{"formula": "MAX-phase Ti2GaN", "xc": "r2SCAN0", "lattice parameter a [Å]": 2.971, "unit cell dimension c [Å]": 13.232, "measured": "a = 3 Å (hexagonal)"}